Calculated properties

When the carbon–carbon complex (C(O)–C(O)) in α-alumina (space group R-3c) (in its lowest form at each charge) is calculated with DD-r²SCAN (remark: not checked against measurements), the relaxation volume (charge 0) is 8.8 Å³.
When a substitutional rhodium atom (Rh(Ge)) in germanium (in its lowest form at each charge) is calculated with DD-r²SCAN, the relaxation volume (charge 0) is -3.7 Å³, the slope of the formation energy with tensile biaxial strain in the (001) plane (charge 0, minimum over orientations) is -13 meV/%, the slope of the formation energy with tensile biaxial strain in the (001) plane (charge 0, maximum over orientations) is 40 meV/%, the slope of the formation energy with tensile strain under uniaxial stress along [110] (charge 0, minimum over orientations) is -50 meV/% and the slope of the formation energy with tensile strain under uniaxial stress along [110] (charge 0, maximum over orientations) is 37 meV/%.
We ran hybrid DFT (HSE06) on the silicon–gallium complex (Si(Al)–Ga(Al)) in aluminum nitride (in its lowest form at each charge) (remark: not checked against measurements) and found that its relaxation volume (charge +1, Fermi level at the valence band top) is -1.4 Å³, its relaxation volume (charge +1, Fermi level at the conduction band bottom) is 5.6 Å³, its slope of the formation energy with tensile biaxial strain in the (001) plane (charge +1, Fermi level at the valence band top) is 147 meV/%, its slope of the formation energy with tensile strain under uniaxial stress along [100] (charge +1, Fermi level at the valence band top, minimum over orientations) is 51 meV/% and its slope of the formation energy with tensile strain under uniaxial stress along [100] (charge +1, Fermi level at the valence band top, maximum over orientations) is 53 meV/%.
We ran DD-r²SCAN on the carbon–boron complex (Cᵢ–B(C)) in cubic diamond (carbon) (in its lowest form at each charge) and found that its relaxation volume (charge +1, Fermi level at the valence band top) is 11.0 Å³, its relaxation volume (charge +1, Fermi level at the conduction band bottom) is 11.8 Å³, its slope of the formation energy with tensile biaxial strain in the (001) plane (charge +1, Fermi level at the valence band top, minimum over orientations) is -693 meV/%, its slope of the formation energy with tensile biaxial strain in the (001) plane (charge +1, Fermi level at the valence band top, maximum over orientations) is -332 meV/%, its slope of the formation energy with tensile strain under uniaxial stress along [110] (charge +1, Fermi level at the valence band top, minimum over orientations) is -343 meV/% and its slope of the formation energy with tensile strain under uniaxial stress along [110] (charge +1, Fermi level at the valence band top, maximum over orientations) is -112 meV/%.
When the germanium–vacancy pair (V(Pt)–Ge(Pt)) in platinum (in the lowest form on its migration path) is calculated with DFT (PBEsol) (remark: this method missed its lab check), the relaxation volume is -7.1 Å³.
We ran DFT (r2SCAN) on C trapped at a vacancy of Nb in NbSi2 (space group P6222) (C next to 4 Si) (remark: rough, from a coarse k-mesh) and found that its relaxation volume is -0.6 Å³.
When the beryllium–arsenic complex (Be(Si)–As(Si)) in 4H-silicon carbide (in its lowest form at each charge) is calculated with DFT (r2SCAN) (remark: not checked against measurements), the relaxation volume (charge -1, Fermi level at the valence band top) is 1.0 Å³, the relaxation volume (charge -1, Fermi level at the conduction band bottom) is 0.6 Å³, the slope of the formation energy with tensile biaxial strain in the (001) plane (charge -1, Fermi level at the valence band top) is 7 meV/% and the slope of the formation energy with tensile strain under uniaxial stress along [100] (charge -1, Fermi level at the valence band top) is 3 meV/%.
We ran DFT (r2SCAN) on interstitial Cl in TiSi2 (space group Cmcm) (most stable site, Cl next to 4 Si and 3 Ti, host Si displaced off the lattice sites) (remark: rough, from a coarse k-mesh) and found that its relaxation volume is 29.2 Å³.